## α-cristobalite SiO2(101) with 4.9 single silanols per nm², C atom (in C4H12N2Sb; bonded to 3 H and N; one of 4 alike) of the adsorbed product of the step O-H* + Sb(NMe2)3 → O-Sb(NMe2)2* + HNMe2, coverage 0.61 per nm²
r2SCAN+rVV10 results
remark: the product may have lower forms
minimum C–H bond length: 1.09 angstrom
longest C–H bond: 1.10 angstrom
C–N bond length: 1.45 angstrom
height above the topmost non-hydrogen atom of the adsorbate-free surface: 1.7 angstrom

## amorphous Al2O3 with 7.2 OH per nm², C atom (in C16H41HfN4; bonded to 2 H, N and C; C-N 1.46 Å, C-C 1.53 Å; one of 7 alike) of reacted Hf(NEt2)4 (turned into C16H41HfN4 (with H from the slab, on O)), coverage 0.45 per nm²
r2SCAN+rVV10 results
remark: one small patch, and a learned potential made the glass; the surface is metastable, as it has a lower form; other products may be lower
minimum C–H bond length: 1.10 angstrom
longest C–H bond: 1.11 angstrom
height above the topmost non-hydrogen atom of the adsorbate-free surface: 2.2 angstrom

## hydroxylated anatase TiO2(001), with 4.7 terminal OH per nm², C atom (in C9H24N3Ti; bonded to 3 H and N; one of 3 alike) of the adsorbed product of the step O-H* + Ti(NEtMe)4 → O-Ti(NEtMe)3* + HNEtMe, coverage 0.78 per nm²
r2SCAN+rVV10 results
remark: the real surface's full reconstruction is left out; the product may have lower forms
minimum C–H bond length: 1.09 angstrom
longest C–H bond: 1.10 angstrom
C–N bond length: 1.45 angstrom
height above the topmost non-hydrogen atom of the adsorbate-free surface: 2.0 angstrom

## pristine Mo(110), C atom (bonded to 3 H and C; one of 3 alike) of intact adsorbed tBuNH2, surface coverage 0.89 nm⁻²
r2SCAN+rVV10 results
minimum C–H bond length: 1.09 angstrom
longest C–H bond: 1.10 angstrom
interatomic distance between bonded C atoms: 1.52 angstrom
height above the topmost non-hydrogen atom of the adsorbate-free surface: 3.3 angstrom

## pristine Al(111), C atom (bonded to 3 H and N; one of 2 alike) of intact adsorbed SiH3(NMe2), surface coverage 0.91 nm⁻²
r2SCAN+rVV10 results
minimum C–H bond length: 1.09 angstrom
longest C–H bond: 1.10 angstrom
C–N bond length: 1.49 angstrom
height above the topmost non-hydrogen atom of the adsorbate-free surface: 3.3 angstrom

## pristine W(110), C atom (bonded to 2 H and 2 C, and to W of the surface) of intact adsorbed butanal, surface coverage 0.88 nm⁻²
r2SCAN+rVV10 results
minimum C–H bond length: 1.09 angstrom
longest C–H bond: 1.16 angstrom
smallest bond length d(C–C): 1.51 angstrom
upper end of the C–C bond-length range: 1.53 angstrom
adsorbate–substrate bond distance d(C–W): 2.60 angstrom
height above the topmost non-hydrogen atom of the adsorbate-free surface: 2.6 angstrom

## bare (10$\bar{1}$0) face of AlN, C atom (bonded to 2 H, C and Ga, and to Al of the surface) of intact adsorbed GaEt3, surface coverage 1.08 nm⁻²
r2SCAN+rVV10 results
remark: at best metastable, as a reacted form is lower
minimum C–H bond length: 1.10 angstrom
longest C–H bond: 1.11 angstrom
interatomic distance between bonded C atoms: 1.54 angstrom
C–Ga bond length: 2.31 angstrom
adsorbate–substrate bond distance d(C–Al): 2.14 angstrom
height above the topmost non-hydrogen atom of the adsorbate-free surface: 2.0 angstrom